First-principles data

r2SCAN run on Y12Ni6Pb (Im-3), (100) surface, ending in Ni over 4 Y and Y4Ni4Pb finished: E_vac − E_F = 3.26 eV